First-principles data

At the DFT-PBEsol level, monoclinic Au5Ta (C2/m, monoclinic) shows a volume of 17.1 Å³ per atom. According to HSEsol, orthorhombic Cu3Ni3Pt2 (Fmmm, orthorhombic) has a density of states within about 0.4 eV of the Fermi level of 0.295 states/eV per atom, a spin polarisation near the Fermi level of -30.57 % and a largest spin moment on one atom of 1.106 μB. According to r²SCAN0, alpha-O7V2Zn2 (under biaxial strain of +2% in the (001) plane) has a calculated band gap of 5.15 eV. According to hybrid DFT (HSE06), tetragonal Co2CuHf3 (P4/mmm, tetragonal) has an energy of formation of -0.05 eV per atom. At the DFT (LDA) level, tetragonal Nb2Si2W (P4/mbm, tetragonal) shows a volume of 14.8 Å³ per atom. According to DFT-PBEsol, Pd3PtSi2 (I-42d) has a transverse speed of sound in a polycrystal of 2.317 km/s and an elastic Debye temperature of 314.4 K. At the PET-OMat-S+D3(BJ) (machine-learned potential) level, tetragonal HfN2OZr (I4mm, tetragonal) shows a bulk modulus of 158 GPa. At the PET-OMat-S (machine-learned potential) level, orthorhombic AuRbS2 (Pmmm, orthorhombic) shows a volume of 29.5 Å³ per atom. According to DFT-PBEsol, CsAg2F3 (Immm) has an energy of formation of -1.46 eV per atom. According to DFT-PBEsol, rhombohedral Ag5Sn (R32, rhombohedral) (under biaxial strain of +1.2% in the (10-10) plane) has a density of states within about 0.2 eV of the Fermi level of 0.262 states/eV per atom, an energy relative to the unstrained cell of 2.118 meV/atom and a mean in-plane stress, positive in tension of 1.670 GPa. At the MS1 level, tetragonal Cs2F4Sr (I4/mmm, tetragonal) (external pressure of 4 GPa) shows a calculated band gap of 6.78 eV. At the DFT (r2SCAN) level, SrPdP (I41md) (-1.5% uniaxial strain along [100]) shows a lowest optical phonon at the zone centre (negative if imaginary) of 101.5 cm⁻¹. According to DFT-PBEsol, hexagonal CrIr3Mn3V (P-6m2, hexagonal) (+1% strain applied along the [11-20] axis) (remark: without LO-TO splitting) has a top optical phonon of 293 cm⁻¹. At the DFT (r2SCAN) level, monoclinic GeSi (Cm, monoclinic) shows a lattice constant a of 13.01 Å, a lattice constant b of 3.924 Å, a lattice constant c of 5.550 Å, a density of 3.914 g/cm³, a mean distance to the nearest neighbour of 2.381 Å and a β of the conventional cell of 115.2 °. According to mBEEF, cubic IrNbTa2 (Fm-3m, cubic) has a density of states within about 0.2 eV of the Fermi level of 0.411 states/eV per atom and a mean Fermi velocity of 3.819 10⁵ m/s. According to BEEF-vdW, monoclinic CdCu2SSeSnTe2 (Cm, monoclinic) has an energy of formation of -0.29 eV per atom.